Computed values

infinite-layer LaNiO2 | DFT-LDA | magnetic moment 0.0 μB per atom
Rb2KAg3Sb2 (R-3m), +2% biaxial strain in the (10-10) plane, other dimensions held | GW (G0W0 from r²SCAN) | calculated bandgap energy 2.0 eV
B4P2AsSb (No. 156) | r²SCAN | bulk elastic modulus 141 GPa
AgCu2I4 (P-42m), at 1 GPa | GGA-PBEsol | volume 30 Å^3/atom
Mg2Cd2S3Se (Cmm2) | MACE-MPA-0 (machine-learned potential) | volume 26 Å^3/atom
PtCoNiSi6 (No. 44) | DFT-LDA | N(E) within ~0.2 eV of EF 0.157 states/eV per atom
FeNi6Cu (P4/mmm) | r²SCAN | E_form 0.0 eV/atom
KFeF6 (R-3) | MS1 | maximum site-projected spin moment 2.359 μ_B